Computed values

crystal  symmetry  system  theory  remark  result  measured
calcite-type indium(III) borate  -  -  r2SCAN+rVV10  -  crystallographic density Dx 5.54 g/cm^3; decomposition energy (negative if stable) -93 meV/atom; cohesive energy per atom 5.84 eV atom⁻¹  -
vysotskite (palladium monosulfide)  P42/m  -  evGW0  -  theoretical Eg 0.69 eV  band gap 1.6 eV
perovskite O3OsSr  Pnma  neutral vacant O site, O-rich  r2SCAN meta-GGA  -  energy of formation 4.22 eV  -
PdSi64  P-43m  interstitial Mn atom  the study of a defect (r2SCAN, against HSE06's band edges)  -  E_form (mid-gap Fermi level, growth conditions favoring the defect) 1.81 eV; interstitial formation energy at mid-gap (elemental reference) 1.10 eV  -
strontium selenate  I41/a  -  HSE06 hybrid DFT  -  theoretical Eg 5.87 eV  -
silver gallium ditelluride  I-42d  -  DD-r2SCANH with spin-orbit coupling  -  theoretical Eg 1.11 eV  band gap 1.32 eV (chalcopyrite, direct)
BaAg2Te2  Pnma  (210) surface  r2SCAN meta-GGA  -  surface energy γ 0.41 J/m2  -
In2P4PbZn  I-42m  -  r2SCAN meta-GGA  -  volume per atom 24.8 Å³/atom  -
ISSr  C2/m  -  r2SCAN+rVV10  -  crystallographic density Dx 3.84 g/cm^3; decomposition energy (negative if stable) 34 meV/atom; cohesive energy per atom 3.93 eV atom⁻¹  -
nickel polonide  P63/mmc  -  r2SCAN meta-GGA  another defect is cheaper  minimum site-exchange energy of two unlike atoms 3.71 eV  -
zircon-type hafnium(IV) silicate  -  -  evGW0  -  theoretical Eg 8.57 eV  HfSiO4 (amorphous): band gap 6.0 eV
Ga3Ni2Sr3  Cmcm  (041) face, no spin  r2SCAN meta-GGA  perhaps lowered by a distortion  surface energy γ 0.60 J/m2  -
BN4Zr5  I4/m  -  RPBE  -  Ead of N using RPBE -0.88 eV  -
Nb2O9Sr4  P63/m  -  G₀W₀@r2SCAN (with r2SCAN's spin-orbit coupling added)  -  theoretical direct QP gap (G₀W₀+SOC) 6.27 eV; theoretical difference between the direct and fundamental band gaps (G0W0+SOC) 0.09 eV  -
Cs16Ag8Sc7InBr48  Fm-3m  -  HSEsol  -  crystallographic density Dx 4.65 g/cm^3; decomposition energy (negative if stable) 4 meV/atom  -
klockmannite cupric selenide  -  (0001) face  the study of adsorption in HSE06 (starting from r2SCAN's structures)  -  Ead of H using HSE06 0.50 eV  -